First-principles data

free-standing rutile (P42/mnm) TiO$_2$(001) slab with 10 cation layers, pristine surfaces, ε$_{biaxial}$ = +2% by r²SCAN+rVV10 (remark: not checked against measurements) => effective coordination number in cation layer 1, counted from the surface with the higher vacuum level 3.8, effective coordination number in cation layer 2, counted from the surface with the higher vacuum level 4.8, effective coordination number in cation layer 3, counted from the surface with the higher vacuum level 5.1, effective coordination number in cation layer 4, counted from the surface with the higher vacuum level 5.3, effective coordination number in cation layer 5, counted from the surface with the higher vacuum level 5.3, effective coordination number in cation layer 6, counted from the surface with the higher vacuum level 5.3